PBEsol run on adsorbate-free Si(001)-(2x1), band of the antisymmetric Si-H stretch of SiH2 bonded to Si (mixed with the Si-H stretch of SiH2 bonded to Ge and Si; one mode per cell) at the reacting site after the step Si2H6(g) → Si2H5* + H* (at the two atoms of one dimer (bare Si and bare Ge)), 2.4 nm² cell (remark: the product may have lower forms) finished: ω_harm = 2136 1/cm
HSE06 at r2SCAN's lattice run on 4H-SiC in P63mc, As on Si's site next to interstitial H, 4H polytype, charge 0, Cs symmetry, local vibrational mode: the 2nd highest of 3 finished: harmonic vibrational wavenumber = 1476 1/cm
PBEsol run on amorphous SiO₂ surface model (OH coverage = 4.1 nm⁻²), band of the torsion of OH bonded to Si (the higher in wavenumber of 2 such; one mode per cell) at the reacting site after the step O-H* + HfCl4 → O-HfCl3* + HCl, 1.5 nm² cell (remark: such values missed their lab check in r2SCAN+rVV10; one small patch, and a learned potential made the glass; the product may have lower forms; less sure, as it couples to atoms that were held) finished: ω_harm = 640 1/cm
PBEsol run on 2H-MoS2 in P63/mmc, F on S's site next to interstitial H, 2H polytype, at the measured lattice, charge 0, Cs symmetry, local vibrational mode: the highest of 3, mainly a stretch of Mo-H finished: harmonic vibrational wavenumber = 1993 1/cm
r2SCAN run on baddeleyite (zirconium oxide), zirconium-site silicon next to zirconium-site niobium, charge -1, C1 symmetry, local vibrational mode: the 2nd highest of 2, mainly a stretch of O-Si (remark: its lab check passed, but had no case like this) finished: harmonic vibrational wavenumber = 863 1/cm, wavenumber ν̃ in the harmonic approximation (Si-30 replacing Si-28 on the defect's Si site) = 856 1/cm, harmonic vibrational frequency with ¹⁸O substituted for ¹⁶O at an O site 1.65 Å from the defect Si atom = 835 1/cm
PBEsol run on amorphous Ta₂O₅ surface model (OH coverage = 4.7 nm⁻²), band of the Ta-O stretch of OH bonded to Ta (mixed with the bend of OH bonded to Ta; the lower in wavenumber of 2 such; one mode per cell), 1.3 nm² cell (remark: such values missed their lab check in r2SCAN+rVV10; one small patch, and a learned potential made the glass; less sure, as it couples to atoms that were held) finished: ω_harm = 549 1/cm
r2SCAN run on carbon in Fd3̄m, hydrogen interstitial next to a carbon self-interstitial, charge +1, Cs symmetry, local vibrational mode: the 5th highest of 6 found about its light atoms, mostly of atoms other than the defect's H and C finished: harmonic vibrational wavenumber = 1532 1/cm
rev-vdW-DF2 run on hydroxylated m-HfO₂(1̄11) (2.3 terminal OH and 2.3 μ-OH per nm²), band of the symmetric C-H stretch of CH3 bonded to C (one mode per cell) at the reacting site after the step O-H* + ZnEt2 → O-ZnEt* + C2H6, 1.3 nm² cell (remark: such values missed their lab check in r2SCAN+rVV10; the product may have lower forms) finished: ω_harm = 2906 1/cm
rev-vdW-DF2 run on bare β-Si3N4(0001), band of the N-C stretch of CH3 bonded to N (mixed with the C-C stretch of CH3 bonded to C; skeletal bend at Si bonded to four N; the lower in wavenumber of 2 such; one mode per cell) at the reacting site after the step Hf(NEtMe)4 → Hf(NEtMe)3* + NEtMe*, 1.5 nm² cell (remark: such values missed their lab check in r2SCAN+rVV10; the product may have lower forms) finished: ω_harm = 968 1/cm
rev-vdW-DF2 run on H-covered Ge(001)-2×1, with its top layer of Si, band of the bend of SiH bonded to two Ge (mixed with the bend of H bonded to two Si; the lower in wavenumber of 2 such; one mode per cell) at the reacting site after the step H* + H* → H2(g) (with both atoms from the first of two neighbouring top atoms that aren't dimerised (SiH-H and SiH-H); each site atom also has an outer H), 2.6 nm² cell (remark: the product may have lower forms) finished: ω_harm = 361 1/cm
r2SCAN+rVV10 run on amorphous Al₂O₃ surface model (OH coverage = 7.2 nm⁻²), band of the O-H stretch of OH bonded to two Al (the 2nd highest in wavenumber of 3 such; one mode per cell), 1.1 nm² cell (remark: such values missed their lab check in r2SCAN+rVV10; one small patch, and a learned potential made the glass) finished: ω_harm = 3735 1/cm, anharmonic frequency (Morse estimate) = 3547 1/cm, harmonic frequency of the deuterated isotopologue (D replacing H) = 2717 1/cm
rev-vdW-DF2 run on clean Mo(110) surface, band of the rock of CH2 bonded to C and S (mixed with the rock of CH3 bonded to C; one mode per cell) at the reacting site after the step EtSH → SEt* + H* (EtSH dissociates at a bond to H), 1.1 nm² cell (remark: such values missed their lab check in r2SCAN+rVV10; the product may have lower forms) finished: ω_harm = 741 1/cm